DFT results

r2SCAN ΔSCF on r2SCAN+rVV10 geometries predicts that a Si atom (in C6H15O3Si; bonded to 3 O, and to 2 O of the surface) of the adsorbed product of the step O-H* + Si(OEt)4 → O-Si(OEt)3* + EtOH on hydroxylated (-111) face of monoclinic-phase HfO2 bearing 2.3 terminal and 2.3 bridging OH groups per square nanometer (coverage 0.76 per nm²) (remark: not checked against measurements; the product may have lower forms) has a core-level Si 2p3/2 binding-energy shift (relative to Si bonded to 4 O in gaseous Si(OEt)4) of -0.35 eV, an initial-state part of the Si 2p3/2 shift (relative to Si bonded to 4 O in gaseous Si(OEt)4) of 1.02 eV and a final-state (screening) part of the Si 2p3/2 shift (relative to Si bonded to 4 O in gaseous Si(OEt)4) of -1.37 eV.
r2SCAN ΔSCF on r2SCAN+rVV10 geometries predicts that a Si atom (bonded to 3 H and N; Si-N 1.73 Å; one of 2 alike) of intact adsorbed trisilylamine on Mo(110) with one threefold-site O atom per two top-layer Mo atoms (2×1 periodicity) (coverage 0.89 per nm²) (remark: not checked against measurements; at best metastable, as a reacted form is lower) has a Si 2p3/2 core-electron binding energy shift (ΔCEBE) relative to Si attached to 3 H and N in an isolated SiH3(NSi2H6) molecule, once the adsorbate-free surface's work function is added of -1.00 eV, an initial-state part of the Si 2p3/2 shift (relative to Si bonded to 3 H and N in gaseous SiH3(NSi2H6), after adding the adsorbate-free surface's work function) of 1.40 eV and a final-state (screening) part of the Si 2p3/2 shift (relative to Si bonded to 3 H and N in gaseous SiH3(NSi2H6), after adding the adsorbate-free surface's work function) of -2.40 eV.
PBEsol ΔSCF on r2SCAN+rVV10 geometries gives a Si atom (in C3H9Si; bonded to 3 C, and to O of the surface) of the adsorbed product of the step O-H* + SiMe3(NMe2) → O-SiMe3* + HNMe2 on hydroxylated α-Al2O3(1-102) surface with 4.1 terminal and 4.1 bridging OH groups per nm² (coverage 0.82 per nm²) (remark: not checked against measurements; the product may have lower forms) a ΔBE(Si 2p3/2) vs. Si bonded to N and 3 C in Me3SiNMe2(g) of -0.79 eV.
PBEsol ΔSCF on r2SCAN+rVV10 geometries gives a Si atom (bonded to 2 N and 2 C) of intact adsorbed SiMe2(NMe2)2 on pristine copper (111) substrate (coverage 1.14 per nm²) (remark: not checked against measurements; the hole is probably overscreened in this small cell) a core-level Si 2p3/2 binding-energy shift (relative to Si bonded to 2 N and 2 C in gaseous SiMe2(NMe2)2, after adding the adsorbate-free surface's work function) of 0.68 eV.
PBEsol ΔSCF on r2SCAN+rVV10 geometries predicts that a Si atom (in C3H9Si; bonded to 3 C, and to N of the surface) of the adsorbed product of the step N-H* + SiMe3(NMe2) → N-SiMe3* + HNMe2 on GaN(10-10), with one NH2 on each top Ga and one H on each top N (coverage 1.01 per nm²) (remark: not checked against measurements; the product may have lower forms) has a ΔBE(Si 2p3/2) vs. Si bonded to N and 3 C in Me3SiNMe2(g) of -1.29 eV.
PBEsol ΔSCF on r2SCAN+rVV10 geometries gives a Si atom (in C2H6ClSi; bonded to 2 C and Cl, and to Ni of the surface) of reacted SiMe2Cl2 (split into C2H6ClSi (on Al and Ni) and Cl (on Al and Ni)) on clean NiAl(110) (coverage 1.08 per nm²) (remark: not checked against measurements; other products may be lower) a core-level Si 2p3/2 binding-energy shift (relative to Si bonded to 2 C and 2 Cl in gaseous SiMe2Cl2, after adding the adsorbate-free surface's work function) of -2.82 eV.
PBEsol ΔSCF on r2SCAN+rVV10 geometries predicts that a Si atom (bonded to 3 H and N; Si-N 1.78 Å) of intact adsorbed trisilylamine on bare amorphous InGaZnO4 substrate (coverage 0.86 per nm²) (remark: not checked against measurements; one small patch, and a learned potential made the glass; at best metastable, as a reacted form is lower) has a Si 2p3/2 binding energy shift relative to Si bonded to 3 H and N in gas-phase SiH3(NSi2H6) of -0.62 eV.
r2SCAN ΔSCF on r2SCAN+rVV10 geometries gives a Si atom (bonded to 3 H and N, and to 2 W of the surface) of intact adsorbed trisilylamine on pristine tungsten (110) substrate (coverage 0.88 per nm²) (remark: not checked against measurements; partly dissociated, with a bond stretched by over 18%; at best metastable, as a reacted form is lower) a Si 2p3/2 core-electron binding energy shift (ΔCEBE) relative to Si attached to 3 H and N in an isolated SiH3(NSi2H6) molecule, once the adsorbate-free surface's work function is added of -1.73 eV, an initial-state part of the Si 2p3/2 shift (relative to Si bonded to 3 H and N in gaseous SiH3(NSi2H6), after adding the adsorbate-free surface's work function) of 1.29 eV and a final-state (screening) part of the Si 2p3/2 shift (relative to Si bonded to 3 H and N in gaseous SiH3(NSi2H6), after adding the adsorbate-free surface's work function) of -3.02 eV.